Simulation summary

Within PET-OMAD-S (machine-learned potential), Pt4InSn7 in P-43m is found to have an enthalpy of formation of -0.49 eV per atom. Mg2Hg3Te5 in I-4m2 was studied in SCAN (remark: doubtful: it includes the strain energy of another functional's geometry), where its enthalpy of formation equals -0.48 eV per atom. NiCu2Ag2 in Cm was studied in mBEEF, where its enthalpy of formation equals 0.18 eV per atom. Within PET-MAD-S 1.6 (machine-learned potential), SnHgCu2Se3Te in Cm is found to have an enthalpy of formation of -0.29 eV per atom. Within rev-vdW-DF2, ZrSe in P63mc is found to have an enthalpy of formation of -0.86 eV per atom. Within r2SCAN meta-GGA, ZnBe2 in Fd-3m is found to have an enthalpy of formation of 0.04 eV per atom. Within r2SCAN meta-GGA, RbNa2AgSO in Pmn21 is found to have an enthalpy of formation of -1.03 eV per atom. Within MACE-MPA-0 (machine-learned potential), SnLa2MgO6 in R-3 is found to have an enthalpy of formation of -2.95 eV per atom. LuCa2S3 in P-3m1 was studied in PET-OMat-S (machine-learned potential), where its enthalpy of formation equals -2.06 eV per atom. In2ZnSiO6 in R3 was studied in MACE-MPA-0 (machine-learned potential), where its enthalpy of formation equals -1.95 eV per atom. PbSn2Si in I-42d was studied in SG4, where its enthalpy of formation equals 0.20 eV per atom. Within TM, RhNaTe2 in R-3m is found to have an enthalpy of formation of -0.57 eV per atom. CuHgCa2P2 in P-6m2 was studied in HSE06 hybrid DFT, where its enthalpy of formation equals -0.63 eV per atom. Within HSE06 hybrid DFT, Hg2Cd2SSe2Te in C2 is found to have an enthalpy of formation of -0.50 eV per atom. Within MACE-MPA-0 (machine-learned potential), Al2Mo3Nb3 in Pmm2 is found to have an enthalpy of formation of -0.22 eV per atom. Sc2CrN3 in I4/mmm was studied in rVV10 (remark: not the ground state; doubtful: it includes the strain energy of another functional's geometry), where its enthalpy of formation equals -1.48 eV per atom. RhMo3 in Fm-3m was studied in r2SCAN meta-GGA, where its enthalpy of formation equals 0.22 eV per atom. Zn3HgCdSe5 in R3m was studied in r²SCAN-L (remark: doubtful: it includes the strain energy of another functional's geometry), where its enthalpy of formation equals -0.62 eV per atom. Within WC, ZnCsAs in P63/mmc is found to have an enthalpy of formation of -0.42 eV per atom. NbIr3 in P63/mmc was studied in SCAN, where its enthalpy of formation equals -0.76 eV per atom. Within r2SCAN meta-GGA, GaIn5P6 in C222 is found to have an enthalpy of formation of -0.39 eV per atom. Within r²SCAN+rVV10, PtAl3 in Pm-3m is found to have an enthalpy of formation of -0.49 eV per atom. Within r²SCAN-L, CuIn in P63/mmc is found to have an enthalpy of formation of 0.01 eV per atom. InCuPdTi in F-43m was studied in r2SCAN meta-GGA, where its enthalpy of formation equals -0.41 eV per atom. Within DFT (PBEsol), W3Ru5 in P-6m2 is found to have an enthalpy of formation of 0.08 eV per atom. Within r²SCAN+rVV10, CuCdZnO3 in P-3m1 is found to have an enthalpy of formation of -1.10 eV per atom. AuTa in Cmme was studied in r²SCAN+SOC, where its enthalpy of formation equals -0.12 eV per atom. Within PET-OMAD-S+D3(BJ) (machine-learned potential), BiSb3Te6 in Cm is found to have an enthalpy of formation of -0.11 eV per atom. GaInLi2Te4 in I-4 was studied in TPSS (remark: doubtful: it includes the strain energy of another functional's geometry), where its enthalpy of formation equals -0.64 eV per atom. Within r²SCAN+SOC, LaNaSSe in R3m (remark: doubtful: it includes the strain energy of another functional's geometry) is found to have an enthalpy of formation of -2.09 eV per atom. Within DFT (PBEsol), NbTaLi2O6 in Amm2 is found to have an enthalpy of formation of -2.53 eV per atom. Within r²SCAN+D3(BJ)-ATM, TiZrGe2O8 in Immm is found to have an enthalpy of formation of -2.63 eV per atom.